According to MACE-MPA-0 (machine-learned potential), the (1 0 0) face of Cu$_{3}$Ni$_{4}$ (I4/mmm) (3.7 Å thick film) has a γ$_{surf}$ of 2.0 J/m2.

At the HSE12 level, the (11$\bar{2}$0) face of BeCd$_{3}$S$_{2}$Te$_{2}$ (R3m) (8.4 Å thick film) (remark: doubtful: it includes the strain energy of another functional's geometry) shows a γ$_{surf}$ of 0.2 J/m2.

At the SevenNet-l3i5 (machine-learned potential) level, the (1 0 0) face of Se$_{5}$SiY$_{5}$ (C2/m) (18.2 Å thick film) shows a γ$_{surf}$ of 0.9 J/m2.

According to r²SCAN, the (1 1 0) face of Al$_{4}$HfIr$_{5}$ (P4/mmm) (8.4 Å thick film) has a γ$_{surf}$ of 2.4 J/m2.

At the r²SCAN level, the (1 0 0) face of Au$_{2}$NSr$_{4}$ (I4/mmm) (7.6 Å thick film) shows a γ$_{surf}$ of 0.5 J/m2.

At the HSE06 level, the (11$\bar{2}$0) face of Se$_{2}$SnTa (P6$_{3}$/mmc) (5.1 Å thick film) (remark: doubtful: it includes the strain energy of another functional's geometry) shows a γ$_{surf}$ of 0.9 J/m2.

According to PBEsol, the (1 0 0) face of AgCu$_{5}$Ni (I4mm) (6.6 Å thick film) has a γ$_{surf}$ of 1.8 J/m2.

At the MS-PBEl level, the (10$\bar{1}$0) face of Mg$_{3}$Pd$_{2}$PtY$_{3}$ (P$\bar{6}$2m) (12.6 Å thick film) (remark: doubtful: it includes the strain energy of another functional's geometry) shows a γ$_{surf}$ of 1.2 J/m2.